* Hf2In2N [R-3m]: HSE12 theoretical band gap 0.0 eV
* rhombohedral BaGeTe2 [#166]: HSE06 theoretical smallest direct gap 2.205 eV, hole mass (harmonic mean over directions) 0.461 m_e
* tetragonal Ga2NiRhSr [#119]: PET-OMat-S (machine-learned potential) volume 19 Å³ per atom
* cubic Al3Zr, on the lattice of ZrPt3: optB88-vdW (remark: without LO-TO splitting) highest zone-center phonon 330 cm⁻¹
* orthorhombic PtCsFrH2 [#63]: MS2 energy of mixing from Fr2PtH2 and Cs2PtH2 in the I4/mmm structure -0.022 meV/atom
* Zn5S2Se2Te [R3m]: r2SCAN+D3(BJ) electron effective mass 0.16 electron masses
* rhombohedral Ga2In3P4Sb [#160], -0.8% biaxial strain in the (0001) plane: PBEsol theoretical band gap 0.0 eV
* Sc4Mo2AsTe [Cmmm]: HSE06 volume 21 Å³ per atom
* trigonal ZnMg5Te6 [#162], +1% uniaxial strain along [0001]: r²SCAN lowest optical phonon at the zone centre (negative if imaginary) 38.04 cm⁻¹
* tetragonal InMgCa [#129]: r²SCAN density of states within about 0.2 eV of the Fermi level 0.411 states/eV per atom
* Zr2Mo3Ir [R-3m], +3% shear strain between [11-20] and [1-100]: PBEsol theoretical band gap 0.0 eV
* monoclinic Tl2GeSeTe [#11]: r²SCAN electron effective mass 0.21 electron masses